the decomposition of adsorbed CH$_3$OH to adsorbed CH$_3$O and adsorbed H on the nitrogen-terminated (10$\bar{1}$1) face of ε-TaN was studied in rev-vdW-DF2 (remark: this method missed its lab check), where its activation barrier from the adsorbed reactant equals 0.18 eV and its energy of the transition state relative to the gas-phase reactant equals -1.31 eV. An N atom (in C2H6N; bonded to 2 C, and to Si of the surface) of reacted Ta(NMe2)5 (split into C8H24N4Ta (on O) and C2H6N (on Si)) on dehydrated amorphous SiO$_2$ surface exposing strained silicon atoms and bearing 1.4 free OH groups per square nanometer (coverage 0.69 per nm²) was studied in HSE06 ΔSCF on r2SCAN+rVV10 geometries (remark: its lab check passed, but had no case like this; one small patch, and a learned potential made the glass; the surface is metastable, as it has a lower form; other products may be lower), where its core-level N 1s binding energy (from the vacuum level of the adsorbate-free surface, calibrated to one measured line) equals 404.57 eV. Within DFT (r2SCAN), substitutional V on the Al sublattice at an anti-phase boundary on (112) in AlRu (space group Pm$\bar{3}$m) (with a shift of 1/2[11-1], after sliding sideways from the ideal structure) is found to have a Bader charge of V (on the site nearest the fault plane) of 0.99 e, a distance from V to its nearest atom (on the site nearest the fault plane) of 2.461 Å, a Bader charge of V (far from the fault) of 1.23 e, a distance from V to its nearest atom (far from the fault) of 2.567 Å and a relaxation volume (far from the fault) of -0.1 Å³. the gas-phase dissociative ionization e⁻ + MoO(acac)2 → Mo(acac)2⁺ + O + 2 e⁻ (acac: acetylacetonato) was studied in ωB97M-V//ωB97X-D3(BJ) (remark: not checked against measurements), where its thermochemical threshold energy at 0 K equals 12.02 eV. wurtzite Al0.67Sc0.33N with La on 16.7% of the cation sites ((0001) film at +2% biaxial strain, one quasi-random Al24Sc16La8N48 cell, single domain) was studied in DFT (r2SCAN) (remark: not checked against measurements), where its elastic constant C11 equals 201 GPa, its elastic constant C12 equals 114 GPa, its elastic constant C13 equals 110 GPa, its elastic constant C33 equals 180 GPa and its elastic constant C44 equals 81 GPa. an isolated Ar⁰–La⁰ atom pair (lowest electronic state found) was studied in scalar-relativistic r2SCAN, where its energy of the next electron configuration found above the lowest (2.6 Å apart) equals 0.03 eV, its energy of the next electron configuration found above the lowest (2.8 Å apart) equals 0.01 eV, its energy of the next electron configuration found above the lowest (3 Å apart) equals 0.01 eV, its energy of the next electron configuration found above the lowest (3.25 Å apart) equals 0.02 eV and its energy of the next electron configuration found above the lowest (3.5 Å apart) equals 0.02 eV. Within r2SCAN+rVV10, Yb_Al at the 180° (10$\bar{1}$0) domain wall in wurtzite AlN (the zigzag inversion boundary IDB*, charge 0, one defect per 185 Å² of wall, wall moving held flat) (remark: not checked against measurements) is found to have a barrier for the wall to step through the defect (easier direction) of 5.983 eV, a barrier for the wall to step through the defect (harder direction) of 6.130 eV, a highest overall climb for the wall to pass the defect (easier direction) of 6.093 eV, a highest overall climb for the wall to pass the defect (harder direction) of 6.130 eV and a barrier for the same area of wall without the defect of 6.034 eV. An O atom (neighbours Ga at 1.83 Å (which has 4 O), Ga at 1.94 Å (4 O), Zn at 2.05 Å (4 O); 2.64 Å from the defect) at an O vacancy (charge +1; the missing O was bonded to 2 Ga and 1 Zn; nearest metals Ga at 1.6 Å, Ga at 1.8 Å, Zn at 2.5 Å, Ga at 3.0 Å and Zn at 3.3 Å) in a-GaZnO (Ga:Zn = 1:1) was studied in LAK on r2SCAN geometries (remark: a learned potential made the glass; this form is never the stable one in HSE06), where its net s spin on the atom (in its PAW sphere) equals 0.010 electrons and its net p spin on the atom (in its PAW sphere) equals 0.115 electrons.